Calculated properties

| Compound | Space group | System | Theory | Remark | Result |
|---|---|---|---|---|---|
| amorphous In-Ga oxide (In:Ga = 1:5) | - | O atom (bonded to 3 Ga at 1.89 to 2.02 Å), defect-free, quenched sample 2 | r2SCAN with semicore states | such values missed their lab check; a learned potential made the glass | quadrupole coupling C_Q of ¹⁷O 6.22 MHz |
| gaseous GaEtCl2 | - | name: dichloro(ethyl)gallium | r2SCAN-D4//ωB97X-D3(BJ) | not checked against measurements | adiabatic ionization energy 9.43 eV; adiabatic electron affinity 1.25 eV; anion vertical detachment energy 2.35 eV |
| vapor-phase abstraction reaction of MoF₆ with hydrogen atoms producing MoF₅ and HF | - | - | PW6B95-D3(BJ)//ωB97X-D3(BJ) | the same calculation in ωB97M-V missed its lab check on transition metals' reaction enthalpies | reaction enthalpy at 298 K -206.9 kJ/mol |
| beta-tungsten monoboride | - | - | LAK | not checked against measurements | product ρλ of resistivity and mean free path (constant mean free path, along a) 9.13 ×10⁻¹⁶ Ω m²; product ρλ of resistivity and mean free path (constant mean free path, along b) 7.65 ×10⁻¹⁶ Ω m²; product ρλ of resistivity and mean free path (constant mean free path, along c) 5.72 ×10⁻¹⁶ Ω m²; product ρλ of resistivity and mean free path (constant mean free path, averaged over directions) 7.23 ×10⁻¹⁶ Ω m² |
| hydroxylated monoclinic HfO2(-111), with 2.3 terminal OH and 2.3 bridging OH per nm² | - | band of the bend of OH bonded to two Hf (the lower in wavenumber of 2 such; one mode per cell) at the reacting site before the step OH* + aniline → NHPh* + H2O, 1.3 nm² cell | r2SCAN+rVV10 | not checked against measurements | infrared intensity (per cell, field normal to the surface) 35 km/mol |
| Σ3 (110) twist grain boundary in rock-salt TiC | - | - | DFT (PBEsol) | not checked against measurements | work of separation 4.29 J/m² |
| pristine CoSi₂(111) terminated by a complete Si–Co–Si triple layer | - | O atom (bonded to C; one of 5 alike) of intact adsorbed Mo(CO)6, adsorption density 0.91 nm⁻² | r2SCAN on r2SCAN+rVV10 geometries | at best metastable, as a reacted form is lower | Bader charge of O (ground state) -1.13 e; Bader charge of O (with the core hole, counting its charge) -0.71 e; adsorbate's gain of Bader electrons with the core hole (which overstates the charge transfer) 0.79; range of the initial-state O 1s shifts over the like atoms (highest less lowest) 0.35 eV |
| wurtzite gallium mononitride | P6₃mc, #186 | bismuth-on-gallium substitution (BiGa), charge state 0, orientational average | PBEsol (partly with r2SCAN force constants) + T-matrix and Boltzmann transport | the same calculation in r2SCAN missed its lab check; rough, as it's largely extrapolated to long waves | lattice thermal conductivity at 300 K (1e21 defects/cm³) 22.1 W/(m K) |